Calculated properties

At the HSE06 on r2SCAN geometries level, an In atom (bonded to 5 O; to 6 O without the defect; 2.38 Å from the defect) at an O vacancy (charge 0; the missing O was bonded to 4 In; nearest metals In at 1.9 Å, In at 2.0 Å, In at 2.4 Å, In at 2.5 Å and In at 3.6 Å) in non-crystalline In₂O₃ (remark: such values missed their lab check, which had only other elements; a learned potential made the glass; it may ionize in a larger cell) shows a ¹¹⁵In nuclear quadrupole coupling constant (C_Q) of 144 MHz. According to r²SCAN, an In atom (with a share of the trapped electrons; neighbours O at 2.09, 2.15 and 2.32 Å; nearest metal In at 2.85 Å; 3.81 Å from the defect) at interstitial H (charge -1; as a hydroxyl; nearest metals In at 2.5 Å, In at 2.5 Å, In at 2.6 Å, In at 2.8 Å and In at 3.2 Å) in amorphous In-Ga oxide (In:Ga = 3:1) (remark: such values missed their lab check, which had only other elements; a learned potential made the glass; metals trap two of the electrons, and in HSE06 such forms are almost never as stable as charge +1; includes a lasting rearrangement of the glass) has a ¹¹⁵In nuclear quadrupole coupling constant (C_Q) of 346 MHz and an electric field gradient asymmetry parameter of 0.06. At the LAK on r2SCAN geometries level, an In atom (bonded to 6 O at 2.10 to 2.26 Å) in amorphous oxide of In and Ga in the atomic ratio 2:1 (pristine, quenched model 4) (remark: such values missed their lab check, which had only other elements; a learned potential made the glass) shows a ¹¹⁵In nuclear quadrupole coupling constant (C_Q) of -159 MHz. At the LAK on r2SCAN geometries level, an In atom (bonded to 6 O at 2.12 to 2.30 Å) (the lower in coupling of 2 such) in amorphous oxide of In and Zn in the atomic ratio 2:1 (pristine, quenched model 8) (remark: such values missed their lab check, which had only other elements; a learned potential made the glass) shows a ¹¹⁵In nuclear quadrupole coupling constant (C_Q) of 46 MHz.